NaCa3Gd4Ti3Ta4NbO28 (space group P2/m) / r²SCAN with the gap of HSE06, with independent particles / optical constant k of the film at 193 nm 1.17 / optical constant n of the film at a wavelength of 193 nm 2.30